DFT results

1. GeSb2Te4 (R3m, no. 160): HSE theoretical band-gap energy 0.38 eV
2. Sc4Ir7Si6 (Im-3m): TPSS mean density of states in a window of roughly ±0.4 eV centred on EF 0.444 states/eV per atom
3. zirconium nitride (ZrN) (P63/mmc, no. 194), (10-10) facet, 5.5 Å thick layer: r²SCAN mean density of states in a window of roughly ±0.2 eV centred on EF 0.334 states/eV per atom
4. HfTaZrN3 (P3m1): GGA-PBEsol unit cell dimension a 3.165 angstrom, unit cell dimension c 7.723 angstrom
5. zincblende SiGe(110) surface (F-43m, no. 216), 9.8 Å film with H-terminated surfaces: HSEsol theoretical lowest direct bandgap 1.652 eV
6. Cs2SnBr2I4(110) surface (Imm2, no. 44), 13.2 Å thick layer: PET-OMat-S (machine-learned potential) surface energy per unit area 0.02 J/m²
7. Ga4AlP4As (Imm2, no. 44): GGA-PBEsol static dielectric constant ε0 12.7
8. W2GeSi (P-6m2), (11-20) surface, 4.7 Å film: GGA-PBE (remark: doubtful) mean density of states in a window of roughly ±0.2 eV centred on EF 0.296 states/eV per atom
9. Ga4As3P (P-43m, no. 215): GFN1-xTB (tight binding) bulk modulus K 61 GPa
10. Al2NP (R3m), (11-20) surface, 8.6 Å film: HSE theoretical band-gap energy 1.43 eV
11. LuAuSn intermetallic, (110) slab, t ≈ 7 Å, outermost Au atoms replaced with Hg: r²SCAN theoretical band-gap energy 0.00 eV
12. copper cadmium gallium selenide (CuCd2GaSe4) (I-42m, no. 121), Pb_Ga defect, 1 out of 4: PW91 (remark: doubtful: it includes the strain energy of another functional's geometry) ΔE_sub 1.08 eV
13. InSb3Se3Te3 (Cm, no. 8), freestanding sheet, number of layers: 1: PBE+D3(BJ) formation enthalpy -0.14 eV per atom
14. SrScIr4 intermetallic (F-43m, no. 216), Ir_Sc[0] defect, supercell size: 24 atoms: GGA-PBE mean density of states in a window of roughly ±0.4 eV centred on EF 0.885 states/eV per atom
15. W3Ge2Si4, (100) film, about 12 Å thick ({112} on the underlying tetragonal axes), with Ta for the outermost Si: LDA average nearest-neighbor distance ⟨dNN⟩ 2.530 angstrom, z_max − z_min of the atomic positions 11.29 angstrom, substituent–host nearest-neighbor distance in the film 2.499 angstrom
16. Zr2SeTe3 (P3m1, no. 156), V_Te[0] defect (site 3 of 3), supercell size: 24 atoms: LDA mean density of states in a window of roughly ±0.4 eV centred on EF 0.439 states/eV per atom
17. ilmenite-type LiAsO3, N_O defect, 1 out of 24: GGA-PBEsol net spin magnetization integrated over the cell 0.999 μ_B, largest local spin magnetic moment μ_spin 0.565 μ_B
18. Sn2SSe3 (Pc, no. 7), freestanding sheet, 2 monolayers: TPSS (remark: doubtful) electron affinity (EA) 5.15 eV
19. α-Bi(0001) surface, 3.9 Å thick layer: MACE-MPA-0 (machine-learned potential) surface energy per unit area 0.17 J/m²; vs expt.: Bi (phase not stated): mean surface energy 0.55 J/m² (523 K)
20. barium silver oxide (BaAgO2) (Cmcm, no. 63), (001) facet, 8.7 Å thick layer: GGA-PBE average nearest-neighbor distance ⟨dNN⟩ 2.204 angstrom, geometric slab thickness excluding atomic radii 6.859 angstrom, shortest interatomic contact 2.037 angstrom
21. fluorite-type PtAl2(111) surface (Fm-3m, no. 225), 6.8 Å thick layer: GGA-PBEsol theoretical band-gap energy 0.00 eV; vs expt.: bulk PtAl2 (Fm-3m): band gap 0 eV (a metal, no gap)
22. Ta2WMo intermetallic (C2/m, no. 12): r²SCAN mean density of states in a window of roughly ±0.4 eV centred on EF 0.706 states/eV per atom
23. NiAs-type CrTe(11-20) surface, 4.0 Å thick layer: r²SCAN (remark: doubtful: it includes the strain energy of another functional's geometry) surface energy per unit area 0.27 J/m²
24. SnPtSeS3, freestanding sheet: LDA IP 5.88 eV
25. monoclinic GaAlO3(100) surface, 17.9 Å thick layer: r²SCAN electron affinity (EA) 3.28 eV
26. scandium indium nitride (Sc5In3N8) (Cmm2, no. 35): PET-MAD-S 1.6+D3(BJ) (machine-learned potential) Hill-averaged shear modulus GH 130.2 GPa, Young's modulus (Voigt–Reuss–Hill average) 321.2 GPa, maximum zone-centre phonon frequency ω_max of the modelled cell 633.0 cm-1, Poisson's ratio (Hill) 0.233, longitudinal acoustic velocity (polycrystalline average) 7.853 km s⁻¹, transverse acoustic velocity vT in polycrystalline form 4.633 km s⁻¹
27. α-Rh2O3(0001) surface, 4.7 Å thick layer: GGA-PBEsol theoretical band-gap energy 0.00 eV; vs expt.: bulk Rh2O3 (corundum, R-3c): optical gap 1.22 eV (298 K, indirect, reflectance)
28. WGeSi, (110) slab, t ≈ 14 Å, outermost Ge atoms replaced with Sn: GGA-PBE average nearest-neighbor distance ⟨dNN⟩ 2.609 angstrom, z_max − z_min of the atomic positions 13.56 angstrom, substituent–host nearest-neighbor distance in the film 2.852 angstrom
29. fcc Rh(001) surface, 5.7 Å thick layer: GGA-PBE mean density of states in a window of roughly ±0.2 eV centred on EF 1.594 states/eV per atom
30. VNb2CN2 (P-6m2, no. 187), Sb_V defect, 1 out of 4: SCAN (remark: doubtful: it includes the strain energy of another functional's geometry) ΔE_sub 6.22 eV
31. In3P2As(11-20) surface (P3m1, no. 156), 6.4 Å thick layer: PBE+D3(BJ) electron affinity (EA) 4.34 eV
32. Fe2CoPd intermetallic (P4/mmm, no. 123), (110) facet, 5.8 Å thick layer: GGA-PBE magnetic moment per atom 2.00 Bohr magnetons per atom